Computed values

B in the Si(001) surface at a strain of −4% and I chemical potential Δμ = −0.25 eV was studied in LDA, where its clearing potential Δμ$_{clear}$ equals -1.08 eV, its average surface stress equals -0.0527 N/m, its distance to the nearest phase transition equals 0.79 eV and its segregation energy E$_{seg}$ equals 0.197 eV.